{"compound": "near-interfacial V_O defect containing 2 added H atoms, a-ZrO2 on a-Al2O3", "system": "a-Al2O3 side of interface 1, d = 0.1 Å", "method": "hybrid DFT (HSE06)", "remark": "one site in one model; a metastable level; this method missed its lab check", "+1/0 CTL referenced to the VBM of amorphous ZrO2 [eV]": 2.94}